First-principles data

single Li adatom on free-standing monolayer h-BN with one B monovacancy under 6% biaxial tensile strain, where it lands / r2SCAN+rVV10 / QB(Li) 0.90 e / m_Hirshfeld(Li) 0.02 μ_B / total magnetisation 2 μ_B / distance of closest approach between Li and N atoms 2.02 Å